crystal	symmetry	case	functional	remark	result
MoSi2-type Zr2Pd	I4/mmm	(103) surface, slab: large	RPBE	-	adsorption energy of O by RPBE -3.30 eV; adsorption energy of CO by RPBE -2.73 eV; adsorption energy of O less that of CO by RPBE -0.574 eV
Fe6 Sn23	Fm$\bar{3}$m, no. 225	(111) surface plane	RPBE	-	adsorption energy of O by RPBE 0.62 eV
Ge2 Y3	P4/mbm, no. 127	(001) surface plane, slab: large	RPBE	-	adsorption energy of O by RPBE -3.13 eV
Li2 Pd3 Sn2	R3m, no. 160	(11$\bar{2}$0) surface plane, slab: large	RPBE	-	adsorption energy of O by RPBE 0.43 eV; adsorption energy of OH by RPBE -0.46 eV; adsorption energy of O less that of OH by RPBE 0.89 eV
As1 Ca1 Rb1	P4/nmm, no. 129	(001) surface plane, slab: large	RPBE	relaxed again to a volume 9% larger than its try's	adsorption energy of O by RPBE 0.17 eV
Ga2 Mn1 Ti1	P4/mmm, no. 123	(111) surface plane	RPBE	-	adsorption energy of O by RPBE -1.214 eV
Zr$_2$AlC MAX phase	-	-	RPBE	−2.58 eV on another face	adsorption energy of O by RPBE -3.11 eV
Be1 N2 Ti4	Cmcm, no. 63	(130) surface plane	RPBE	-	adsorption energy of O by RPBE -2.89 eV